Computed values

* IrMnNi₁₄ (space group Amm2): r2SCAN formation energy -0.02 eV/atom
* Ce₂CrIrO₂P₂ (space group P4̄m2): r2SCAN absorption of a small sphere in water (400 to 700 nm) 15 μm²/μm³, absorption of a small sphere in water (700 to 1350 nm) 8.2 μm²/μm³
* BaAs2 (space group Pc): HSE06 calculated least direct gap 0.85 eV, calculated band gap with spin-orbit coupling 0.81 eV
* Zr2NiGeSi (space group C2/m): r2SCAN states at the Fermi level per eV per atom of its element (Zr 4d) 1.05, states at the Fermi level per eV per atom of its element (Ni 3d) 0.60, states at the Fermi level per eV per atom of its element (Ge 4s) 0.007, states at the Fermi level per eV per atom of its element (Ge 4p) 0.14, states at the Fermi level per eV per atom of its element (Si 3p) 0.16
* Ag₃Au₄In₂ (space group C2/m): r2SCAN mean Bader basin volume (Ag) 16.7 Å³, mean Bader basin volume (Au) 20.4 Å³, mean Bader basin volume (In) 16.3 Å³
* BaBiF₇Mg (space group P2₁/c): r2SCAN field gradient Vzz (Ba) -7.54 ×10²¹ V/m², field gradient's asymmetry (Ba) 0.67, quadrupole coupling size (Ba) 43.0 MHz, highest NQR line (Ba) 23.1 MHz, field gradient Vzz (Bi) 10.8 ×10²¹ V/m², field gradient's asymmetry (Bi) 0.54
* Cu₆NiZn₁₂ (space group R3̄): r2SCAN mean Bader charge (Ni) -0.30 e, mean Bader charge (Cu) -0.19 e, mean Bader charge (Zn) 0.12 e
* Ca₂RhZn (space group P2₁/m): r2SCAN width of hyperbolic range 0.00 eV, mean interband ε2 from 800 to 2500 nm 28
* AgCuO₄Pb (space group Imma): r2SCAN distance to the next valence band 0.27 eV
* Ca3La2Si4 (space group Pnma): r2SCAN volume 26.2 Å³/atom
* ordered W₀.₅Mo₀.₅Cr (space group Fm3̄m): r2SCAN permittivity at 633 nm (ε1) 7.1, permittivity at 633 nm (ε2) 33
* ordered ScSb₀.₂₅As₀.₇₅ (space group Cmmm): r2SCAN bulk modulus 86 GPa
* BaRu(BO3)2 (space group R-3): r2SCAN electrons per atom (filled shells, Ba 5p) 5.9, band centre from the valence band top (filled shells, Ba 5p) -12.19 eV, electrons per atom (filled shells, Ru 4d) 5.8, band centre from the valence band top (filled shells, Ru 4d) -3.89 eV, electrons per atom (filled shells, B 2p) 1.0, band centre from the valence band top (filled shells, B 2p) -6.29 eV
* Ag₂GeMg (space group P4/mmm): r2SCAN interband ε2 (3 eV) 9.2, interband ε2 (5 eV) 4.5
* C₈H₈N₂O₂ (space group P1̄): r2SCAN+rVV10 energy above hull 132 meV/atom, cohesive energy 5.09 eV/atom, density 1.61 g/cm³
* Al₅Se₈ (space group F4̄3m): r2SCAN unscreened plasma energy of free electrons 2.00 eV, lowest plasmon 18.73 eV, sunlight absorbed by an opaque piece 78 %, daylight through a 10 nm film 91 %, mean interband ε2 from 800 to 2500 nm 3.9